DFT results

With SevenNet-0 (machine-learned potential), we obtain for TiMnCo (Imma) a formation energy of -0.32 eV per atom.